Simulation summary

MgLu₂Al₇ [P4̄m2, No. 115]; DFT (LDA) (remark: doubtful); density of states within about 0.2 eV of the Fermi level 0.354 states/eV per atom
NbRuIrCo [Pmmm], -1.6% biaxial strain in the (001) plane; DFT-HSE06; lowest optical phonon at the zone centre (negative if imaginary) 160.3 cm⁻¹
Tl₂Ga₂S₃Te [P3m1, No. 156], pressure: 0.5 GPa; DFT (LDA) (remark: without LO-TO splitting); highest zone-center phonon frequency 279 cm-1
InGa₃Sb₄ [Pm, No. 6]; PBEsol+D3(BJ) (remark: doubtful: it includes the strain energy of another functional's geometry); formation energy -0.03 eV/atom